First-principles data

Sn3Zr5 [No. 193] | PBEsol | magnetic moment 0.00 μB/atom
EuGd3S4 [Pmmm], temperature: 300, mass of: S, mass: 128.0 | Boltzmann equation in r2SCAN, with S's mass set to 128 | mean fractional linewidth ⟨Γ/ω⟩ at T = 300 K from the phonon BTE (r2SCAN, one element assigned a different mass) 0.44 % | coherence fraction κC/(κP + κC) at 300 K from r2SCAN BTE calculations with one element's mass modified 0.84 % | four-phonon contribution to the total scattering rate of heat-carrying phonons at 300 K with one element's mass modified (BTE, r2SCAN) 14.9 % | mean free path above which phonons carry half of the heat at 300 K (Boltzmann transport equation, r²SCAN, altered mass for one element) 62.0 nm
Cu2PbO2 [No. 15] | strained cells' levels (r2SCAN, without spin-orbit coupling) | electron DP constant 1.9 eV
ReZrGe [No. 189] | anisotropic Eliashberg theory in r2SCAN | anisotropic Eliashberg Tc (r2SCAN) 0.0 K
RbYTe2O6 [No. 62] | r²SCAN | magnetic moment 0.00 μB/atom
VCo4Be3 [R-3m] | r²SCAN | G 130 GPa | modulus of elasticity in tension 322 GPa
Hf2Se3 [No. 9] | G0W0 from r2SCAN | excited-electron lifetime at 2 eV from one-shot GW 4.1 fs | hot-electron inelastic mean free path at 2 eV calculated with G0W0 0.8 nm | hot-electron inelastic mean free path at 5 eV calculated with G0W0 0.4 nm | G0W0 hole lifetime at 2 eV 15.2 fs | G0W0 hole inelastic mean free path at 2 eV 5.7 nm
In3Bi2S7(100) surface [No. 36] | r2SCAN+rVV10 | IP 5.59 eV